DFT results

| Crystal | Case | Method | Theoretical widest gap near the Fermi level [eV] | Theoretical gap between filled and empty levels [eV] |
|---|---|---|---|---|
| 4H-germanium carbide | -2% biaxial strain in the (0001) plane | HSE06 | 2.859 | 2.859 |